{"formula": "HfTa2MoC3", "sg": "R3m, No. 160", "xc": "OFR2", "remark": "doubtful: it includes the strain energy of another functional's geometry", "formation enthalpy [eV/atom]": -0.61}
{"formula": "HgGaSbTe", "sg": "R3m, No. 160", "case": "(11-20) surface, t_film = 4.4 Å", "xc": "DFT-PBEsol", "theoretical VBM–CBM gap [eV]": 1.17}
{"formula": "Nb2Ru", "sg": "I4/mmm, No. 139", "case": "neutral interstitial N atom (N_i), 27-atom cell, Ru-rich growth conditions", "xc": "WC", "remark": "doubtful: it includes the strain energy of another functional's geometry", "E_form [eV]": -1.72}
{"formula": "TiNiGeSi", "sg": "Pmn21, No. 31", "case": "(100) surface, t_film = 5.8 Å", "xc": "vdW-DF-cx", "vacuum work function [eV]": 4.33}